{"compound": "a free-standing (101) film of 6 cation layers cut from tetragonal (P42/nmc) ZrO2", "system": "indexed on a 3.6 × 3.6 × 5.2 Å cell, bare, doped with 1 La for Zr and 1 interstitial H per 45 Å² cell, dopants in the second cation layer", "method": "LDA on r2SCAN+rVV10 geometries", "remark": "not checked against measurements", "energy of solution of hexagonal La2O3 with uptake of H2O and formation of monoclinic ZrO2 [eV per La]": -0.392, "dopant-induced shift in the vacuum-level step ΔE_vac (dopant side minus far side) [eV]": 0.01}
{"compound": "a free-standing (-111) film of 6 cation layers cut from monoclinic (P21/c) HfO2", "system": "bare, doped with 1 La for Hf and 1 interstitial H per 44 Å² cell, dopants in the outermost cation layer", "method": "PBEsol on r2SCAN+rVV10 geometries", "remark": "not checked against measurements", "energy of solution of hexagonal La2O3 with uptake of H2O and formation of monoclinic HfO2 [eV per La]": -1.766, "dopant-induced shift in the vacuum-level step ΔE_vac (dopant side minus far side) [eV]": -1.35}
{"compound": "slab model of the tetragonal Hf0.5Zr0.5O2 (101) surface (P42/nmc, free-standing, 6 cation layers)", "system": "indexed on a 3.6 × 3.6 × 5.2 Å cell, Hf and Zr in alternate planes, bare, doped with 2 La for Hf and 1 O vacancy per 45 Å² cell, dopants in the outermost cation layer", "method": "r2SCAN+rVV10", "remark": "not checked against measurements; the doped film is only metastable", "La dissolution energy from hexagonal-phase La2O3, with monoclinic HfO2 as by-product [eV per La]": -1.101, "dopant-induced shift in the vacuum-level step ΔE_vac (dopant side minus far side) [eV]": -0.44}